{"formula": "HfVWSi6", "sg": "#42", "xc": "DFT-LDA", "calculated band-gap energy [eV]": 0.00}
{"formula": "RbF2", "sg": "#139", "xc": "HSE06 hybrid DFT", "remark": "doubtful: the average over energy may be far from the value at the Fermi level itself, and can even change the other way", "DOS within ~0.4 eV of E_F [states/eV per atom]": 0.832}
{"formula": "potassium hexafluorotantalate (KTaF6)", "sg": "#148", "xc": "DFT (PBEsol)", "calculated band-gap energy [eV]": 6.64}
{"formula": "Mg3Ti4Al", "sg": "P4/mmm", "xc": "MACE-MPA-0 (machine-learned potential)", "remark": "doubtful: it relaxed to a cell whose proportions differ from the given one's by over 8%", "lowest q = 0 optical phonon frequency ν_opt (minus sign if imaginary) [1/cm]": 109.5}